Simulation summary

Compound, Space group, Case, Theory, Remark, Result
monoclinic HfO₂, -, "Cu(Hf) center, spin magnetic moments of 2 and 1 μB in charge states -1 and -2, respectively, metastable in charge state -2", HISS, the spin is unsure; the host also self-traps holes; such values missed their lab check, vertical emission energy if radiative (hole capture at charge -2) 0.92 eV; vertical photoionization energy (hole release from charge -1) 3.02 eV
baddeleyite (ZrO₂), -, "Hg(Zr) center, overall spin moment 0 μB when the defect charge is +2, 1 μB when it is +1", HSE06, such energies were too low in their lab check, vertical emission energy if radiative (electron capture at charge +2) 3.52 eV
diamond cubic Si, Fd-3m, "interstitial N, net spin 1 μB at charge 0 and 0 μB at charge -1, in a metastable form at charge 0", HSE06, such energies were too low in their lab check, vertical emission energy if radiative (electron capture at charge 0) 0.64 eV; vertical photoionization energy (electron release from charge -1) 0.92 eV; vertical emission energy if radiative (hole capture at charge -1) 0.22 eV; vertical photoionization energy (hole release from charge 0) 0.50 eV
AlN, -, "Ca(Al) center, overall spin moment 2 μB when the defect charge is +1, 1 μB when it is 0", r²SCAN, such energies were too low in their lab check, vertical emission energy if radiative (electron capture at charge +1) 4.46 eV; vertical photoionization energy (hole release from charge +1) 0.44 eV
zincblende SiGe, "F-43m, No. 216", "Pd(Si) center, ordered compound, not a random alloy, M_tot(q = +1) = 1 μB, M_tot(q = 0) = 0 μB", HSE06, the same atoms are lower as another defect; the spin is unsure; such energies were too low in their lab check, vertical emission energy if radiative (electron capture at charge +1) 0.74 eV; vertical photoionization energy (electron release from charge 0) 0.99 eV; vertical emission energy if radiative (hole capture at charge 0) 0.10 eV; vertical photoionization energy (hole release from charge +1) 0.36 eV
bixbyite In₂O₃, "Ia-3, No. 206", "Bi(In) center, In site surrounded by 6 O atoms averaging 2.19 Å away, m_tot(q = +2) = 0 μB, m_tot(q = +1) = 1 μB, q = +2 not in its ground-state configuration", HISS, the host also self-traps holes; such values missed their lab check, vertical emission energy if radiative (hole capture at charge +1) 1.09 eV
4H-SiC, P63mc, "interstitial Pt, net spin 0 μB at charge +2 and 1 μB at charge +1", DD-r2SCAN, such values missed their lab check, vertical emission energy if radiative (electron capture at charge +2) 2.28 eV; vertical photoionization energy (electron release from charge +1) 3.43 eV; vertical emission energy if radiative (hole capture at charge +1) 0.08 eV; vertical photoionization energy (hole release from charge +2) 1.22 eV
β-Si₃N₄, -, "Ptᵢ center, overall spin moment 0 μB when the defect charge is 0, 1 μB when it is -1", r²SCAN, one charge is never the lowest (negative U); such energies were too low in their lab check, vertical emission energy if radiative (electron capture at charge 0) 0.56 eV; vertical photoionization energy (electron release from charge -1) 2.63 eV; vertical emission energy if radiative (hole capture at charge -1) 2.36 eV; vertical photoionization energy (hole release from charge 0) 4.43 eV